DFT results

DFT-PBE gives the dimerized surface of NC–Si–Si–H units strained by +1.5% a strain and crowding energy of 0.10 eV per dimer.
DFT-HSE06 gives sulvanite-type Cu3VTe4 [P-43m] a computed band gap of 1.1 eV.
r2SCAN gives ZnTe grown at 1000 °C (anion share 0.2) with Li at a doping level of 10^18.3 cm⁻³ a log10 of the holes per cm³ of 18.30, a log10 of the compensating charge per cm³ of 16.07, a log10 of the solubility per cm³ of 20.57 and a supersaturation of -0.689 eV.
DFT-HSE06 predicts that TmN [Fm-3m] (remark: 4f levels left out) has a computed least direct gap of 1.52 eV.
r2SCAN+rVV10 gives orthorhombic ThSnF8 (thorium tin fluoride) [Pmm2, no. 25] a net moment of 0.0 μB/atom.
DFT-PBE predicts that orthorhombic Ba2AgGe (barium silver germanide) [Pmmn, no. 59] has a density of 5.34 g/cm³, an energy above competing phases of 65 meV/atom, a cohesive energy of 2.90 eV/atom and a states at Fermi level of 0.87 per eV per atom.
r2SCAN+rVV10 predicts that the (100) surface of NaPaO3 [Pnma] has a surface energy of 1.3 J/m2.
DFT-r2SCAN gives Heusler ScCu2Ga [Fm-3m, no. 225] a density of 6.97 g/cm³, an energy above competing phases of 21 meV/atom, a cohesive energy of 4.06 eV/atom and a states at Fermi level of 0.32 per eV per atom.